First-principles data

At the rVV10 level, the point defect S_P (3-fold site) in RhNiP (P31m, No. 157) (1 of 9 replaced) (remark: doubtful: it includes the strain energy of another functional's geometry) shows a substitution energy of 0.82 eV.
According to PBEsol, chalcopyrite CuBSe2(110) (thickness t = 3.7 Å) has a surface energy of 0.29 J/m².